chromium-doped wurtzite GaN (4.17% of cation sites), stress-free, one quasi-random Ga46Cr2N48 cell, single domain / r2SCAN+rVV10 (remark: this method missed its lab check; the gap is narrow, which makes responses unsure) / piezoelectric constant d33,f of a clamped film (along c): 2.25 pm/V
(Zn, Hf)-codoped w-GaN with Zn on 8.33% and Hf on 8.33% of cation sites, (0001) film at +2% biaxial strain, one quasi-random Ga40Zn4Hf4N48 cell, single domain / PBEsol (remark: the same calculation in r2SCAN+rVV10 missed its lab check) / piezoelectric constant d33,f of a clamped film (along its normal): 5.36 pm/V
polar o-HfO$_{2}$ co-doped on the cation sublattice with Si (6.25%) and Ti (6.25%), stress-free, one quasi-random Hf28Si2Ti2O64 cell, single domain, axis 1 the long one and 3 along the polarization as counted from fluorite / r²SCAN (remark: not checked against measurements; the polar phase is strongly distorted) / piezoelectric constant d33,f of a clamped film (along c): -8.75 pm/V
polar o-HfO$_{2}$ co-doped on the cation sublattice with Si (6.25%) and Sn (6.25%), stress-free, one quasi-random Hf28Si2Sn2O64 cell, single domain, axis 1 the long one and 3 along the polarization as counted from fluorite / LDA (remark: not checked against measurements; the polar phase is strongly distorted) / piezoelectric constant d33,f of a clamped film (along c): -6.44 pm/V
polar o-HfO$_{2}$ co-doped on the cation sublattice with Sc (9.38%) and V (9.38%), stress-free, one quasi-random Hf26Sc3V3O64 cell, single domain, axis 1 the long one and 3 along the polarization as counted from fluorite / r²SCAN (remark: not checked against measurements; functionals disagree widely) / piezoelectric constant d33,f of a clamped film (along c): -2.40 pm/V